Calculated properties

| Crystal | Space group | System | Method | Remark | Result |
|---|---|---|---|---|---|
| PtPdAgGa | P4mm | gallium-site aluminum (Al_Ga), 1-in-8 replacement | HSEsol | - | density of states within about 0.4 eV of the Fermi level 0.199 states/eV per atom |
| V3Mo2Pd | P4/mmm | vanadium-site niobium (Nb_V) (next to 4 Mo, 4 Pd and 6 V), 1-in-12 replacement | HSE | - | density of states within about 0.4 eV of the Fermi level 0.638 states/eV per atom |
| Zr3Au2In | P4/mmm | neutral indium vacancy (V_In), 24 atoms per supercell | r²SCAN+SOC | - | density of states within about 0.4 eV of the Fermi level 0.961 states/eV per atom |
| BaV2P2 | I4/mmm | S substituting for P, 1 in 10 | r²SCAN+SOC | - | density of states within about 0.4 eV of the Fermi level 0.620 states/eV per atom |
| delta′-dititanium nitride | - | titanium-site silicon (Si_Ti), 1-in-20 replacement | HSE | - | density of states within about 0.4 eV of the Fermi level 0.312 states/eV per atom |
| GeSiCSn | Pmc21 | - | r²SCAN | - | density of states within about 0.4 eV of the Fermi level 0.055 states/eV per atom |
| ZrV3Mo2Ge4 | Amm2 | - | LAK | - | density of states within about 0.4 eV of the Fermi level 0.704 states/eV per atom |
| orthorhombic tungsten diphosphide | - | tungsten-site gold (Au_W), 12.5% Au doping | r²SCAN | doubtful: the average over energy may be far from the value at the Fermi level itself, and can even change the other way | density of states within about 0.4 eV of the Fermi level 0.248 states/eV per atom |
| AuCu | Pmma | neutral copper vacancy (V_Cu), 32 atoms per supercell | GGA-PBEsol | - | density of states within about 0.4 eV of the Fermi level 0.282 states/eV per atom |
| YPtAs | P63/mmc | La substituting for Y (site 1 of 2), 1 in 12 | r²SCAN | - | density of states within about 0.4 eV of the Fermi level 0.253 states/eV per atom |
| K3Na3Nb8P5O35 | R32 | oxygen-site fluorine (F_O) (site 6 of 7), 1-in-35 replacement | DFT-LDA | - | density of states within about 0.4 eV of the Fermi level 0.170 states/eV per atom |
| MgZn2-type CaCd2 | - | calcium-site tungsten (W_Ca), 1-in-12 replacement | vdW-DF3-opt2 | - | density of states within about 0.4 eV of the Fermi level 0.560 states/eV per atom |
| Sr3Hg2SnGe | C2/c | - | r²SCAN | - | density of states within about 0.4 eV of the Fermi level 0.532 states/eV per atom |
| pentaniobium trisilicide | Fmmm | niobium-site gallium (Ga_Nb) (site 1 of 3), 1-in-20 replacement | rMS-RPBEl | - | density of states within about 0.4 eV of the Fermi level 0.412 states/eV per atom |
| RuSn2 | I4/mcm | Fe substituting for Ru, 1 in 8 | DFT-LDA | - | density of states within about 0.4 eV of the Fermi level 0.672 states/eV per atom; spin polarisation near the Fermi level -11.70 %; net spin moment of the cell 2.246 μB; largest spin moment on one atom 2.010 μB |
| CoPt3Ni4 | P4/mmm | platinum-site iron (Fe_Pt) (site 1 of 2), 8.33% Fe doping | DFT-LDA | - | density of states within about 0.4 eV of the Fermi level 1.396 states/eV per atom; spin polarisation near the Fermi level -36.43 %; net spin moment of the cell 21.36 μB; largest spin moment on one atom 2.937 μB |
| HfMoN2 | P-6m2 | neutral native hafnium interstitial (Hf_i), 32 atoms per supercell | HSE | - | density of states within about 0.4 eV of the Fermi level 0.275 states/eV per atom |
| LaRhZn11 | P-1 | neutral Zn vacancy (next to 2 La, 1 Rh and 9 Zn), 26-atom cell | GGA-PBEsol | - | density of states within about 0.4 eV of the Fermi level 0.408 states/eV per atom |
| FeCo3Ni3 | P63/m | - | r²SCAN | - | density of states within about 0.4 eV of the Fermi level 0.659 states/eV per atom; spin polarisation near the Fermi level -58.51 %; largest spin moment on one atom 3.000 μB |
| Nb3AsTe3 | P63/m | - | optB88-vdW | - | density of states within about 0.4 eV of the Fermi level 0.451 states/eV per atom |
| La3YBi3Sb | Amm2 | - | HSE | - | density of states within about 0.4 eV of the Fermi level 0.096 states/eV per atom |
| CrPdAu2 | P4/mmm | neutral palladium-on-gold antisite defect (Pd_Au), 32 atoms per supercell | vdW-DF2 | - | density of states within about 0.4 eV of the Fermi level 0.714 states/eV per atom; spin polarisation near the Fermi level 78.48 %; net spin moment of the cell 32.57 μB; largest spin moment on one atom 3.538 μB |
| B8 aluminium phosphide | - | aluminum-site tin (Sn_Al), 1-in-36 replacement | MS-PBEl | - | density of states within about 0.4 eV of the Fermi level 0.154 states/eV per atom |
| Y5Rh2Sn | Fmmm | neutral tin vacancy (V_Sn), 32 atoms per supercell | HSE | - | density of states within about 0.4 eV of the Fermi level 0.723 states/eV per atom |